Calculated properties

When a (110) film of YScAuAg (about 10 Å thick) is calculated with DFT-PBEsol, the lattice constant a is 4.886 Å, the lattice constant b is 6.983 Å, the mean distance to the nearest neighbour is 2.833 Å and the height between the outermost atoms is 7.557 Å.

We ran PET-MAD-S 1.6+D3(BJ) (machine-learned potential) on Bi2S2Se in Immm (remark: without LO-TO splitting) and found that its highest zone-center phonon frequency is 215 cm⁻¹.

When Ca2Cu3Zn intermetallic in Fmmm is calculated with r2SCAN+rVV10, the density of states within about 0.4 eV of the Fermi level is 0.432 states/eV per atom.

We ran DFT-HSE06 on cesium bismuth oxide (CsBiO2) in C2/c and found that its lattice constant a is 8.368 Å, its lattice constant b is 9.725 Å and its lattice constant c is 5.964 Å.